First-principles data

crystal, symmetry, case, theory, remark, result, measured
Hf1 S2, -, "2D form, biaxial strain ε∥ = -1.5%", PET-OMat-S (machine-learned potential), -, lowest optical-branch frequency at the BZ center (negative for an imaginary mode) 126.8 cm^-1, -
PbSnSTe, Pmm2, +3% biaxial strain in the (001) plane, MACE-MPA-0 (machine-learned potential), -, strain energy Es 11.57 meV/atom; mean in-plane normal stress in the tension-positive convention 1.901 GPa, -
Al2 Cu6 Ga1 In3 O12, "P-31m, #162", (0001)-plane biaxial strain: +1%, DFT-PBE, -, average volume per atom 13 Å3/atom, -
Hf1 Se8 Zr3, "R-3m, #166", under an applied pressure of 7.5 GPa, DFT-PBE, -, lattice parameter a 4.543 Å; unit-cell parameter c 44.48 Å; mass density 6.792 g/cm3; average nearest-neighbor distance 2.775 Å; mean distance between the selenium site and the 4 closest atoms 2.781 Å, -
Au1 Ni2 Sn1, "Pm-3m, #221", -, DFT-PBE, -, incompressibility 142 GPa, -
Ga1 In1 P2, "P4/mmm, #123", -, PW91, -, E_form 0.2 eV per atom, -
Ni1 Pt1 Si2, "Pmc2_1, #26", +2% axial strain along [010] at fixed cross-section, r2SCAN+rVV10, -, N(EF) 0.262 states/eV per atom, -
Mn1 O6 Sr2 Ti1, "P4/mmm, #123", -, WC, not the ground state, largest local spin magnetic moment μ_spin 2.607 μ_B, -
FeB-type MnB, -, -, MS2, doubtful: it includes the strain energy of another functional's geometry, E_form -0.5 eV per atom, "formation enthalpy -75.3 kJ/mol (orthorhombic, 298.15 K)"
CrCo2Ge, Fm-3m, at 8 GPa, DFT (r2SCAN), -, magnetic moment per atom 1.0 μB/atom, -
Si2GeSn, Cm, -0.5% uniaxial strain along [100], DFT-PBEsol, -, "DOS within ~0.4 eV of EF 0.119 states/eV per atom; strain energy Es 0.178 meV/atom; uniaxial stress (+ tensile, − compressive) -0.417 GPa", -
Hf1 S1, "P6_3mc, #186", -, DFT-PBE, -, incompressibility 102 GPa, -